Cd2SbPS6 [Cm], sheet, 1 layer by PBE+D3(BJ) (remark: doubtful) => ionization potential 6.16 eV
rhombohedral indium monoselenide, two-dimensional structure, 3 layers by HSE06@PBE => ionization potential 5.81 eV
tungsten sulfoselenide (WSeS) [C2/m, no. 12], two-dimensional structure, 2 layers by LDA => ionization potential 5.29 eV
ordered AlSe0.5S0.5 [P-3m1, no. 164], two-dimensional structure, 3 layers by PBEsol+D3 (remark: doubtful) => ionization potential 5.65 eV